Formula, Space group, Case, Functional, Result
FeNi3S4, P-43m, -, optB88-vdW, electronic density of states near the Fermi level (within about 0.2 eV) 0.612 states/eV per atom; spin polarization near the Fermi level 47.59 %; highest spin moment of any atom 0.813 μ_B
Rh5Mg, "R32, No. 155", "+2.4% equibiaxial strain in (0001), other strain components zero", DFT-HSE06, electronic density of states near the Fermi level (within about 0.2 eV) 0.953 states/eV per atom; strain-induced change in total energy 23.29 meV/atom; ⟨σ_∥⟩ (tension positive) 10.59 GPa
CuLaC2, "Cmcm, No. 63", -, optB88-vdW, electronic density of states near the Fermi level (within about 0.2 eV) 0.192 states/eV per atom
Y3MgN, "Pmmm, No. 47", -, DFT-HSE06, electronic density of states near the Fermi level (within about 0.2 eV) 0.553 states/eV per atom; isotropic shear modulus μ (Hill approximation) 38.11 GPa; Young's modulus (Voigt–Reuss–Hill average) 94.42 GPa; ν_VRH 0.239; longitudinal acoustic velocity (polycrystalline average) 5.096 km s⁻¹; transverse wave speed c_T in a polycrystalline solid 2.985 km s⁻¹